PET-OMAD-S+D3(BJ) (machine-learned potential) gives a 2D form of ordered Cd0.25Hg0.25Zn0.5Cl2 an enthalpy of mixing from the two-dimensional end members CdZnCl4 and HgZnCl4 of the same structure type of 0.032 meV atom⁻¹.